First-principles data

Within r2SCAN, Mn13Ge2 in P-1 is found to have a shear modulus G of 43.1 GPa, a Young's modulus (Y) of 110 GPa, a ν of 0.27, a crystallographic density Dx of 6.43 g/cm3, a bulk modulus of 80.0 GPa and a universal elastic anisotropy index of 3.0.
ScRhGa2 in Cmcm was studied in r2SCAN, where its shear modulus G equals 29.2 GPa, its Young's modulus (Y) equals 81.1 GPa, its ν equals 0.39, its crystallographic density Dx equals 7.23 g/cm3, its bulk modulus equals 123 GPa and its universal elastic anisotropy index equals 8.7.
Mn3Sn2Se2 in R-3m was studied in r2SCAN, where its shear modulus G equals 28.9 GPa, its Young's modulus (Y) equals 71.7 GPa, its ν equals 0.24, its crystallographic density Dx equals 6.46 g/cm3, its bulk modulus equals 44.3 GPa and its universal elastic anisotropy index equals 0.20.
Zr2Ir3PtSi4 in P-4m2 was studied in r2SCAN, where its shear modulus G equals 65.3 GPa, its Young's modulus (Y) equals 178 GPa, its ν equals 0.37, its crystallographic density Dx equals 11.2 g/cm3, its bulk modulus equals 220 GPa and its universal elastic anisotropy index equals 0.60.
MgCrVS4 in Imma was studied in r2SCAN, where its shear modulus G equals 25.4 GPa, its Young's modulus (Y) equals 69.5 GPa, its ν equals 0.37, its crystallographic density Dx equals 3.18 g/cm3, its bulk modulus equals 85.5 GPa and its universal elastic anisotropy index equals 0.88.
Within r2SCAN, HfAg4Zn5 in P4/mmm is found to have a shear modulus G of 35.8 GPa, a Young's modulus (Y) of 96.9 GPa, a ν of 0.35, a crystallographic density Dx of 9.75 g/cm3, a bulk modulus of 109 GPa and a universal elastic anisotropy index of 3.2.
In the lab, Ca3Ga2P4 (C2/c) shows a density of 3.174 g/cm³ (monoclinic, single crystal, 200 K, X-ray density). Ca3Ga2P4 in C2/c was studied in r2SCAN, where its shear modulus G equals 37.0 GPa, its Young's modulus (Y) equals 92.2 GPa, its ν equals 0.25, its crystallographic density Dx equals 3.18 g/cm3, its bulk modulus equals 59.6 GPa and its universal elastic anisotropy index equals 0.34.
Within r2SCAN, La4Ni3Ir in Pmm2 is found to have a shear modulus G of 15.2 GPa, a Young's modulus (Y) of 42.2 GPa, a ν of 0.39, a crystallographic density Dx of 8.30 g/cm3, a bulk modulus of 61.6 GPa and a universal elastic anisotropy index of 1.8.
Within r2SCAN, CaIrIn6 in P4/mmm is found to have a shear modulus G of 22.9 GPa, a Young's modulus (Y) of 61.2 GPa, a ν of 0.33, a crystallographic density Dx of 7.61 g/cm3, a bulk modulus of 61.7 GPa and a universal elastic anisotropy index of 0.06.
YSc2MgPt2 in P-3m1 was studied in r2SCAN, where its shear modulus G equals 31.4 GPa, its Young's modulus (Y) equals 84.2 GPa, its ν equals 0.34, its crystallographic density Dx equals 8.03 g/cm3, its bulk modulus equals 84.7 GPa and its universal elastic anisotropy index equals 0.21.
Within r2SCAN, MnNi6Al in P4/mmm is found to have a shear modulus G of 97.5 GPa, a Young's modulus (Y) of 250 GPa, a ν of 0.28, a crystallographic density Dx of 8.14 g/cm3, a bulk modulus of 193 GPa and a universal elastic anisotropy index of 1.3.
AuSn5Sb4 in I4/mmm was studied in r²SCAN+rVV10, where its shear modulus G equals 24.3 GPa, its Young's modulus (Y) equals 64.6 GPa, its ν equals 0.33, its crystallographic density Dx equals 7.78 g/cm3, its bulk modulus equals 63.1 GPa and its universal elastic anisotropy index equals 3.4.